SrTaNO2 (C2/m), neutral O vacancy (site 4 of 4), 40-atom cell by DFT (PBEsol) (remark: doubtful: the moment doesn't fit the electron count, so bands are partly filled on this k-mesh) => net spin moment of the cell 0.814 μB, largest spin moment on one atom 0.049 μB